L12 VRh3, Ti_V defect, 1-in-8 replacement; HSE06; mean density of states in a window of roughly ±0.4 eV centred on EF 0.423 states/eV per atom
Na4UO5 (I4/m), (001) slab, film 6.9 angstroms in thickness; SevenNet-0 (machine-learned potential); specific surface energy 0.4 J/m²
Cu2ZnSnS4 (C2); HSE06; lattice parameter along the a axis 7.711 Å; unit cell dimension b 10.87 Å; lattice constant c 5.452 Å; volumetric mass density 4.516 g/cc; avg. NN distance rNN 2.345 Å; mean bond length at the Zn site for 4-fold coordination 2.352 Å [observed: Cu2ZnSnS4 (tetragonal, I-4): density 4.61 g/cm³]
CsRbLi4Sb2 (Pmm2), neutral Va_Sb defect (site 2 of 2), 32-atom simulation cell; r²SCAN+D3(BJ)-ATM (remark: doubtful: the moment doesn't fit the electron count, so bands are partly filled on this k-mesh); net spin magnetic moment per cell 0.750 Bohr magnetons; largest on-site spin moment 0.043 Bohr magnetons